crystal & case & method & In effective coordination number & mean bond length at In sites [Å] & Zr effective coordination number & mean bond length at Zr sites [Å] & O effective coordination number & mean bond length at O sites [Å] \\
\hline
polar orthorhombic (Pca21) ZrO2 with In on 6.25% of the cation sites and compensating vacancies on 1.56% of the O sites & (111) film at 0% biaxial strain, one quasi-random Zr30In2O63 cell & r2SCAN+rVV10 & 6.2 & 2.186 & 6.7 & 2.144 & 3.4 & 2.145 \\